Calculated properties

BiIn2Te4 (space group No. 126) by r²SCAN+rVV10 → bulk modulus 19 GPa
Y5Bi4Sb (space group No. 87) by r²SCAN+rVV10 → bulk modulus 61 GPa
La2Pd6Al (space group No. 164) by r²SCAN → bulk modulus 116 GPa
CaYCu2Si2 (space group No. 164) by r²SCAN → bulk modulus 83 GPa